Compound  Symmetry  Theory  Result
SrMn(AsO4)2  C2/m  r2SCAN+U  electron density of states mass 18 m_e; effective density of conduction states at 300 K 1.9e+21 per cm³; distance to the next conduction band of its spin 0.11 eV; hole mass 4.9 m_e; hole density of states mass 7.3 m_e; effective density of valence states at 300 K 5e+20 per cm³
ZnInF5  C2/c  r2SCAN  electron density of states mass 0.46 m_e; effective density of conduction states at 300 K 7.8e+18 per cm³; distance to the next conduction band 3.04 eV; hole mass 2.4 m_e; hole density of states mass 4.6 m_e; effective density of valence states at 300 K 2.5e+20 per cm³
NaSi  C2/c  r2SCAN  electron density of states mass 0.77 m_e; effective density of conduction states at 300 K 1.7e+19 per cm³; distance to the next conduction band 0.01 eV; hole mass 0.76 m_e; hole density of states mass 3.0 m_e; effective density of valence states at 300 K 1.3e+20 per cm³
V3O2(BO3)  P2_12_12  r2SCAN+U  electron density of states mass 3.0 m_e; effective density of conduction states at 300 K 1.3e+20 per cm³; distance to the next conduction band of its spin 0.00 eV; hole density of states mass 26 m_e; effective density of valence states at 300 K 3.3e+21 per cm³; distance to the next valence band of its spin 0.00 eV
YMnAlO5  Pbam  r2SCAN+U  electron density of states mass 3.9 m_e; effective density of conduction states at 300 K 1.9e+20 per cm³; distance to the next conduction band of its spin 0.00 eV; hole mass 4.2 m_e; hole density of states mass 4.5 m_e; effective density of valence states at 300 K 2.4e+20 per cm³
OsBrCl4  P-1  r2SCAN+rVV10  electron density of states mass 11 m_e; effective density of conduction states at 300 K 9.1e+20 per cm³; distance to the next conduction band of its spin 0.01 eV; hole mass 5.1 m_e; hole density of states mass 7.4 m_e; effective density of valence states at 300 K 5e+20 per cm³
KU2O6  F-43m  r2SCAN+U  electron density of states mass 29 m_e; effective density of conduction states at 300 K 3.9e+21 per cm³; distance to the next conduction band of its spin 0.29 eV; distance to the conduction bottom of the other spin 0.06 eV; hole density of states mass 37 m_e; effective density of valence states at 300 K 5.7e+21 per cm³
C22H32CoN2O10  P1  r2SCAN+rVV10  electron density of states mass 14 m_e; effective density of conduction states at 300 K 1.3e+21 per cm³; distance to the next conduction band of its spin 1.23 eV; distance to the conduction bottom of the other spin 1.58 eV; hole density of states mass 13 m_e; effective density of valence states at 300 K 1.2e+21 per cm³
FrYbCl3  Pm-3m  r2SCAN+rVV10  electron density of states mass 0.34 m_e; effective density of conduction states at 300 K 5e+18 per cm³; distance to the next conduction band 0.38 eV; hole mass 26 m_e; hole density of states mass 34 m_e; effective density of valence states at 300 K 5e+21 per cm³
NaLi2SiF8  P2/m  r2SCAN  electron density of states mass 4.9 m_e; effective density of conduction states at 300 K 2.7e+20 per cm³; hole mass 8.6 m_e; hole density of states mass 6.4 m_e; effective density of valence states at 300 K 4.1e+20 per cm³; distance to the next valence band of its spin 0.22 eV
Ce4N2Se3  Pnma  r2SCAN  electron density of states mass 1.9 m_e; effective density of conduction states at 300 K 6.7e+19 per cm³; distance to the next conduction band of its spin 0.00 eV; distance to the conduction bottom of the other spin 0.21 eV; hole density of states mass 18 m_e; effective density of valence states at 300 K 2e+21 per cm³
NaO2  Pnnm  r2SCAN  electron density of states mass 23 m_e; effective density of conduction states at 300 K 2.8e+21 per cm³; distance to the next conduction band of its spin 0.00 eV; hole mass 13 m_e; hole density of states mass 15 m_e; effective density of valence states at 300 K 1.5e+21 per cm³